DFT results

| compound | space group | system | method | electron effective mass [m₀] |
|---|---|---|---|---|
| GaAl2B3N6 | P-6m2 | - | LDA | 0.78 |
| Cu3In2AlO6 | C2/m | +2% uniaxial strain along [100], other dimensions held | optB88-vdW | 0.42 |
| 4H-germanium carbide | - | +2% (0001) biaxial strain, out-of-plane dimension fixed | LDA+SOC | 0.37 |
| CuInSi2O6 | C2/c | - | PBEsol | 0.77 |